Simulation summary

Q: What does RPBE give for Fe diffusion in Cu (bulk) (remark: the same calculation in r2SCAN missed its lab check)?
A: The substitutional Fe energy relative to the most stable Fe site there is 0.00 eV and the excess energy of the Fe_Cu–V_Cu defect complex over the most favorable Fe state there is 1.00 eV.